First-principles data

With GGA-PBEsol, we obtain for Se substituting for Al in beta-Al2TiO5 in Cmcm (1 in 12) a net spin magnetisation per cell of 1 μ_B and a largest local magnetic moment (spin contribution) of 0.262 μ_B. With r²SCAN, we obtain for Lu substituting for Cd in Cu2CdGeTe4 in I-42m (1 in 4) (remark: doubtful) a net spin magnetisation per cell of 0.481 μ_B and a largest local magnetic moment (spin contribution) of 0.029 μ_B. Calculations on a Nᵢ× center in Sr₃VN₃ in Cmcm (28 atoms per supercell) with GGA-PBEsol yield a net spin magnetisation per cell of 1 μ_B. With WC, we obtain for vanadium replacing Ge in half-Heusler TiPtGe in F4̄3m (with 25% vanadium) (remark: doubtful: the moment doesn't fit the electron count, so bands are partly filled on this k-mesh) a net spin magnetisation per cell of 1.581 μ_B and a largest local magnetic moment (spin contribution) of 1.601 μ_B. With OFR2, we obtain for Te substituting for Cl (4-fold site) in KMgCl3 in P4/mbm (1 in 24) a net spin magnetisation per cell of 1 μ_B and a largest local magnetic moment (spin contribution) of 0.425 μ_B. With r²SCAN+D3(BJ), we obtain for In₃Si₃PTe₈ in P1 (intermediate pair configuration) (remark: doubtful: the moment doesn't fit the electron count, so bands are partly filled on this k-mesh) a net spin magnetisation per cell of 0.730 μ_B and a largest local magnetic moment (spin contribution) of 0.059 μ_B. With N12, we obtain for a V_Br× center in caesium manganese bromide in P6₃/mmc (30 atoms per supercell) (remark: not the ground state) a net spin magnetisation per cell of 29 μ_B and a largest local magnetic moment (spin contribution) of 4.249 μ_B. With r²SCAN, we obtain for a neutral Hf-on-Al antisite (site 2 of 2) in Sr3Al2Hf3O12 in R3 (40-atom cell) a net spin magnetisation per cell of 0.907 μ_B and a largest local magnetic moment (spin contribution) of 0.103 μ_B.